Computed values

Compound; Case; Theory; Remark; Result
amorphous Ta2O5 with 4.7 OH per nm²; "reaction C4H10O3P* + H2O → BuPO3H2 + OH* at a full inhibitor layer of butylphosphonic acid (bound by BuPO3H2 + OH* → PC4H10O3* + H2O; 4.7 per nm²), 1.27 nm² cell, gas at 10 Pa"; transition-state theory on optB88-vdW//r²SCAN+rVV10; "r2SCAN+rVV10 missed its lab check on layers' densities and losses; a higher saddle may lie on the way; no saddle was found; one patch of a glass that a learned potential made; the barrier from the intact adsorbed state is unknown; the reference surface relaxed to a lower form; the slab has a lower form"; log10 of the reaction probability per collision (250 °C) -9.5
bimolecular gas-phase exchange HfI4 + Si2H6 → HfHI3 + SiH3SiH2I; -; transition-state theory with Eckart tunneling on ωB97M-V//ωB97X-D3(BJ); not checked against measurements; "log10 of the reaction probability per collision (100 °C, high-pressure limit) -18.7; log10 of the reaction probability per collision (200 °C, high-pressure limit) -15.8; log10 of the reaction probability per collision (300 °C, high-pressure limit) -13.9; log10 of the reaction probability per collision (400 °C, high-pressure limit) -12.6"
the gas-phase protolysis Ti(N(CH3)2)4 + NH3 → Ti(N(CH3)2)3(NH2) + HN(CH3)2; -; transition-state theory with Eckart tunneling on ωB97M-V//ωB97X-D3(BJ); this method missed its lab check on rates; "log10 of the reaction probability per collision (100 °C, high-pressure limit) -12.2; log10 of the reaction probability per collision (200 °C, high-pressure limit) -10.7; log10 of the reaction probability per collision (300 °C, high-pressure limit) -9.7; log10 of the reaction probability per collision (400 °C, high-pressure limit) -9.0"
gas-phase ligand exchange Cu(iPr-amd) + AlCl3 → CuCl + Al(iPr-amd)Cl2; iPr-amd: N,N'-diisopropylacetamidinate; transition-state theory with Eckart tunneling on ωB97M-V//ωB97X-D3(BJ); "not checked against measurements; in ωB97M-V at 300 °C it's limited by collisions, so only an upper bound; overstated, as the saddle lies below the reactants; the pair may be trapped as a complex"; "log10 of the reaction probability per collision (100 °C, high-pressure limit) 0.0; log10 of the reaction probability per collision (200 °C, high-pressure limit) 0.0; log10 of the reaction probability per collision (300 °C, high-pressure limit) 0.0; log10 of the reaction probability per collision (400 °C, high-pressure limit) 0.0"
the gas-phase ligand exchange Ni(CH2CHCH2)2 + AlH3 → NiH(CH2CHCH2) + AlH2(CH2CHCH2); -; transition-state theory with Eckart tunneling on ωB97M-V//ωB97X-D3(BJ); "not checked against measurements; in ωB97M-V at 300 °C it's limited by the products' separation, so only an upper bound; overstated, as the saddle lies below the reactants; the pair may be trapped as a complex"; "log10 of the reaction probability per collision (100 °C, high-pressure limit) -12.8; log10 of the reaction probability per collision (200 °C, high-pressure limit) -9.6; log10 of the reaction probability per collision (300 °C, high-pressure limit) -7.5; log10 of the reaction probability per collision (400 °C, high-pressure limit) -6.0"
bimolecular gas-phase exchange MoO2Cl2 + Al(CH3)3 → MoO2(CH3)Cl + Al(CH3)2Cl; -; transition-state theory with Eckart tunneling on ωB97M-V//ωB97X-D3(BJ); "not checked against measurements; overstated, as the saddle lies below the reactants"; "log10 of the reaction probability per collision (100 °C, high-pressure limit) -1.7; log10 of the reaction probability per collision (200 °C, high-pressure limit) -2.5; log10 of the reaction probability per collision (300 °C, high-pressure limit) -3.1; log10 of the reaction probability per collision (400 °C, high-pressure limit) -3.4"
gas-phase reaction Ti(N(CH3)2)4 + cyclo[NHSiH2NHSiH2] → Ti(cyclo[NSiH2NHSiH2])(N(CH3)2)3 + HN(CH3)2; "second reactant: a molecular model of a silazane ring of two Si; surface modeled: silicon nitride"; transition-state theory with Eckart tunneling on ωB97M-V//ωB97X-D3(BJ); "not checked against measurements; a structure keeps a stray imaginary mode"; "log10 of the reaction probability per collision (100 °C, high-pressure limit) -11.3; log10 of the reaction probability per collision (200 °C, high-pressure limit) -10.3; log10 of the reaction probability per collision (300 °C, high-pressure limit) -9.7; log10 of the reaction probability per collision (400 °C, high-pressure limit) -9.2"
bare Mo(110); reaction MoO2Br2 → MoBr* + O* + O* + Br* (in which further bonds part too), 1.12 nm² cell, gas at 10 Pa; transition-state theory on optB88-vdW//r²SCAN+rVV10; "r2SCAN+rVV10 missed its lab check on sticking probabilities; an upper limit; no saddle was found"; log10 of the reaction probability per collision (250 °C) 0.0
bare Cu(111) slab; "reaction C2H3O2* + NH3 → AcOH + NH2* at a full inhibitor layer of acetic acid (bound by AcOH → C2H3O2* + ½ H2; 6.7 per nm²), in-plane cell area 1.48 nm², pressure of the gas 10 Pa"; transition-state theory on r²SCAN+rVV10; "this method missed its lab check on layers' densities and losses; other bonds change too"; log10 of the reaction probability per collision (250 °C) -7.8
amorphous HfO2 with 6.7 OH per 100 Å² of surface; reaction O-H* + MoOF4 → O-MoOF3* + HF, in-plane cell area 1.19 nm², pressure of the gas 10 Pa; transition-state theory on optB88-vdW//r²SCAN+rVV10; "r2SCAN+rVV10 missed its lab check on sticking probabilities; one patch of a glass that a learned potential made; the products lie above the transition state; the saddle covers only part of the step"; log10 of the reaction probability per collision (250 °C) 0.0
gas-phase reaction Hf(N(CH3)2)4 + cyclo[CH2SiH2CH2SiH2] → Hf(CH2SiH2CH2SiH2N(CH3)2)(N(CH3)2)3; "second reactant: a molecular model of a carbosilane ring of two Si; surface modeled: a low-k organosilicate"; transition-state theory with Eckart tunneling on ωB97M-V//ωB97X-D3(BJ); "not checked against measurements; another of the model's groups binds in the highest saddle, which may lie too low"; "log10 of the reaction probability per collision (100 °C, high-pressure limit) -11.4; log10 of the reaction probability per collision (200 °C, high-pressure limit) -10.6; log10 of the reaction probability per collision (300 °C, high-pressure limit) -10.1; log10 of the reaction probability per collision (400 °C, high-pressure limit) -9.6"
amorphous SiO2 with 4.1 OH per 100 Å² of surface; "reaction O-H* + Ru(acac)3 → O-Ru(acac)2* + Hacac (Ru(acac)3 = tris(acetylacetonato)ruthenium) at a full inhibitor layer of (dimethylamino)trimethylsilane (bound by SiMe3(NMe2) + H* → SiC3H9* + C2H7N; 2.8 per nm²), in-plane cell area 1.45 nm², pressure of the gas 10 Pa"; transition-state theory on optB88-vdW//r²SCAN+rVV10; "not checked against measurements; from a constrained structure, not a true saddle; one patch of a glass that a learned potential made; the slab has a lower form; with estimated vibrations"; log10 of the reaction probability per collision (250 °C) -34.9
the gas-phase protolysis Co(acac)2 + HCl → Co(acac)Cl + Hacac; Hacac: acetylacetone (enol), acac: acetylacetonate; transition-state theory with Eckart tunneling on ωB97M-V//ωB97X-D3(BJ); this method missed its lab check on rates; "log10 of the reaction probability per collision (100 °C, high-pressure limit) -4.5; log10 of the reaction probability per collision (200 °C, high-pressure limit) -4.3; log10 of the reaction probability per collision (300 °C, high-pressure limit) -4.2; log10 of the reaction probability per collision (400 °C, high-pressure limit) -4.0"
bare W(110) slab; "reaction SiH2I2 → SiH2I* + I* at a full inhibitor layer of aniline (bound by aniline → C6H6N* + ½ H2; 2.0 per nm²), in-plane cell area 1.48 nm², pressure of the gas 10 Pa"; transition-state theory on rev-vdW-DF2//r²SCAN+rVV10; "not checked against measurements; an upper limit; with estimated vibrations"; log10 of the reaction probability per collision (400 °C) 0.0
gas-phase reaction Hf(MeCp)2(CH3)2 + B(OH)(OSiH3)2 → Hf(OB(OSiH3)2)(MeCp)(CH3)2 + MeCpH; "second reactant: a molecular model of boron's hydroxyl; surface modeled: silica; MeCpH: 1-methylcyclopentadiene"; transition-state theory with Eckart tunneling on ωB97M-V//ωB97X-D3(BJ); "not checked against measurements; part of the path wasn't followed, so the barrier may be higher"; "log10 of the reaction probability per collision (100 °C, high-pressure limit) -17.4; log10 of the reaction probability per collision (200 °C, high-pressure limit) -15.3; log10 of the reaction probability per collision (300 °C, high-pressure limit) -13.8; log10 of the reaction probability per collision (400 °C, high-pressure limit) -12.8"
addition MoO2Cl2(g) + BH3(g) → MoH(O)(BH2O)Cl2(g); -; transition-state theory with Eckart tunneling on ωB97M-V//ωB97X-D3(BJ); "not checked against measurements; in ωB97M-V at 300 °C it's limited by collisions, so only an upper bound; overstated, as the saddle lies below the reactants; may be far slower at low pressure"; "log10 of the reaction probability per collision (100 °C, high-pressure limit) 0.0; log10 of the reaction probability per collision (200 °C, high-pressure limit) 0.0; log10 of the reaction probability per collision (300 °C, high-pressure limit) -0.1; log10 of the reaction probability per collision (400 °C, high-pressure limit) -0.3"
clean TiN(100); "reaction Ru(PhEt)(Et-chd) → Ru(PhEt)* + Et-chd* (Ru(PhEt)(Et-chd) = (1-ethyl-1,4-cyclohexadiene)(ethylbenzene)ruthenium) at a full inhibitor layer of pyridine (bound by pyridine → C5H4N* + ½ H2; 4.5 per nm²), less one molecule per cell,, in-plane cell area 1.78 nm², pressure of the gas 10 Pa"; transition-state theory on rev-vdW-DF2//r²SCAN+rVV10; "not checked against measurements; from a constrained structure, not a true saddle; with estimated vibrations"; log10 of the reaction probability per collision (250 °C) -45.5
bimolecular gas-phase exchange SiH2Cl2 + Al(CH3)3 → SiH2ClCH3 + Al(CH3)2Cl; -; transition-state theory with Eckart tunneling on ωB97M-V//ωB97X-D3(BJ); not checked against measurements; "log10 of the reaction probability per collision (100 °C, high-pressure limit) -14.6; log10 of the reaction probability per collision (200 °C, high-pressure limit) -12.7; log10 of the reaction probability per collision (300 °C, high-pressure limit) -11.4; log10 of the reaction probability per collision (400 °C, high-pressure limit) -10.5"
reaction SiHCl3(g) + SiH4(g) → SiH3SiHCl2(g) + HCl(g); -; transition-state theory with Eckart tunneling on ωB97M-V//ωB97X-D3(BJ); not checked against measurements; "log10 of the reaction probability per collision (100 °C, high-pressure limit) -39.3; log10 of the reaction probability per collision (200 °C, high-pressure limit) -31.7; log10 of the reaction probability per collision (300 °C, high-pressure limit) -26.7; log10 of the reaction probability per collision (400 °C, high-pressure limit) -23.2"
bare Ru(0001); "reaction RuO4 → RuO3* + O* at a full inhibitor layer of bis(dimethylamino)dimethylsilane (bound by SiMe2(NMe2)2 → SiC6H17N2* + ½ H2; 1.9 per nm²), 1.57 nm² cell, gas at 10 Pa"; transition-state theory on r²SCAN+rVV10; "not checked against measurements; from a constrained structure, not a true saddle; the inhibitors move aside, over an unknown barrier; with estimated vibrations"; log10 of the reaction probability per collision (250 °C) 0.0
gas-phase oxidative addition RhCp(CO) + H2O → RhHCp(OH)(CO); -; transition-state theory with Eckart tunneling on ωB97M-V//ωB97X-D3(BJ); "this method missed its lab check on rates; may be far slower at low pressure"; "log10 of the reaction probability per collision (100 °C, high-pressure limit) -7.6; log10 of the reaction probability per collision (200 °C, high-pressure limit) -7.0; log10 of the reaction probability per collision (300 °C, high-pressure limit) -6.6; log10 of the reaction probability per collision (400 °C, high-pressure limit) -6.3"
vapor-phase oxidative addition (OA) step Mo(CO)5 + HCl → MoHCl(CO)5; -; transition-state theory with Eckart tunneling on ωB97M-V//ωB97X-D3(BJ); "this method missed its lab check on rates; part of the path wasn't followed, so the barrier may be higher; overstated, as the saddle lies below the reactants; may be far slower at low pressure"; "log10 of the reaction probability per collision (100 °C, high-pressure limit) -2.3; log10 of the reaction probability per collision (200 °C, high-pressure limit) -2.5; log10 of the reaction probability per collision (300 °C, high-pressure limit) -2.7; log10 of the reaction probability per collision (400 °C, high-pressure limit) -2.7"
gas-phase reaction HfCpCl3 + Si(OH)(CH3)(OSiH3)2 → Hf(OSi(CH3)(OSiH3)2)Cl3 + CpH; "second reactant: a molecular model of a silanol beside a methyl; surface modeled: a low-k organosilicate"; transition-state theory with Eckart tunneling on ωB97M-V//ωB97X-D3(BJ); "not checked against measurements; another of the model's groups binds in the highest saddle, which may lie too low"; "log10 of the reaction probability per collision (100 °C, high-pressure limit) -15.9; log10 of the reaction probability per collision (200 °C, high-pressure limit) -14.5; log10 of the reaction probability per collision (300 °C, high-pressure limit) -13.5; log10 of the reaction probability per collision (400 °C, high-pressure limit) -12.7"
gas-phase ligand exchange Ir(MeCp)(chd) + Al(CH3)3 → Ir(CH3)(chd) + Al(MeCp)(CH3)2; chd: 1,3-cyclohexadiene; transition-state theory with Eckart tunneling on ωB97M-V//ωB97X-D3(BJ); "not checked against measurements; in ωB97M-V at 300 °C it's limited by the products' separation, so only an upper bound"; "log10 of the reaction probability per collision (100 °C, high-pressure limit) -25.0; log10 of the reaction probability per collision (200 °C, high-pressure limit) -19.5; log10 of the reaction probability per collision (300 °C, high-pressure limit) -16.0; log10 of the reaction probability per collision (400 °C, high-pressure limit) -13.8"
reaction WBr5(g) + SiH4(g) → W(SiH3)Br4(g) + HBr(g); -; transition-state theory with Eckart tunneling on ωB97M-V//ωB97X-D3(BJ); "not checked against measurements; a structure keeps a stray imaginary mode; strong spin-orbit coupling is left out"; "log10 of the reaction probability per collision (100 °C, high-pressure limit) -16.9; log10 of the reaction probability per collision (200 °C, high-pressure limit) -14.1; log10 of the reaction probability per collision (300 °C, high-pressure limit) -12.3; log10 of the reaction probability per collision (400 °C, high-pressure limit) -11.0"
bimolecular gas-phase exchange BCl3 + SiH(CH3)3 → BHCl2 + SiCl(CH3)3; -; transition-state theory with Eckart tunneling on ωB97M-V//ωB97X-D3(BJ); not checked against measurements; "log10 of the reaction probability per collision (100 °C, high-pressure limit) -13.2; log10 of the reaction probability per collision (200 °C, high-pressure limit) -11.4; log10 of the reaction probability per collision (300 °C, high-pressure limit) -10.3; log10 of the reaction probability per collision (400 °C, high-pressure limit) -9.5"
gas-phase ligand exchange Ir(hfac)(CO)2 + AlH3 → IrH(CO)2 + AlH2(hfac); hfac: hexafluoroacetylacetonate; transition-state theory with Eckart tunneling on ωB97M-V//ωB97X-D3(BJ); "not checked against measurements; overstated, as the saddle lies below the reactants; the pair may be trapped as a complex"; "log10 of the reaction probability per collision (100 °C, high-pressure limit) -1.0; log10 of the reaction probability per collision (200 °C, high-pressure limit) -1.7; log10 of the reaction probability per collision (300 °C, high-pressure limit) -2.1; log10 of the reaction probability per collision (400 °C, high-pressure limit) -2.4"
reaction SiH2Cl2(g) + SiHCl3(g) → SiHCl2SiCl3(g) + H2(g); -; transition-state theory with Eckart tunneling on ωB97M-V//ωB97X-D3(BJ); not checked against measurements; "log10 of the reaction probability per collision (100 °C, high-pressure limit) -43.6; log10 of the reaction probability per collision (200 °C, high-pressure limit) -35.5; log10 of the reaction probability per collision (300 °C, high-pressure limit) -30.2; log10 of the reaction probability per collision (400 °C, high-pressure limit) -26.4"
bare C54 TiSi2(001) surface; reaction MoOCl4 → MoOCl2* + Cl* + Cl* (in which further bonds part too), in-plane cell area 1.57 nm², pressure of the gas 10 Pa; transition-state theory on r²SCAN+rVV10; "this method missed its lab check on sticking probabilities; a lower, reacted state exists; an upper limit; no saddle was found; other bonds change too; the slab has a lower form"; log10 of the reaction probability per collision (250 °C) 0.0
the gas-phase silylation Si(CH3)4 + Si2H6 → CH3Si(CH3)2SiH3 + SiH3CH3; -; transition-state theory with Eckart tunneling on ωB97M-V//ωB97X-D3(BJ); not checked against measurements; "log10 of the reaction probability per collision (100 °C, high-pressure limit) -54.0; log10 of the reaction probability per collision (200 °C, high-pressure limit) -43.8; log10 of the reaction probability per collision (300 °C, high-pressure limit) -37.1; log10 of the reaction probability per collision (400 °C, high-pressure limit) -32.3"
the gas-phase ligand exchange SiHCl3 + Al(C2H5)3 → SiHCl2CH2CH3 + Al(C2H5)2Cl; -; transition-state theory with Eckart tunneling on ωB97M-V//ωB97X-D3(BJ); not checked against measurements; "log10 of the reaction probability per collision (100 °C, high-pressure limit) -14.4; log10 of the reaction probability per collision (200 °C, high-pressure limit) -12.8; log10 of the reaction probability per collision (300 °C, high-pressure limit) -11.7; log10 of the reaction probability per collision (400 °C, high-pressure limit) -10.9"
wurtzite CoO(0001) with 5.7 bridging OH per nm² (a model of cobalt's native oxide); reaction MoF6 → MoF5* + F*, 1.40 nm² cell, gas at 10 Pa; transition-state theory on rev-vdW-DF2//r²SCAN+rVV10; "this method missed its lab check on sticking probabilities; a higher saddle may lie on the way; a lower path may exist; other bonds change too; the saddle may be that of another motion; this method nearly closes the oxide's gap"; log10 of the reaction probability per collision (250 °C) 0.0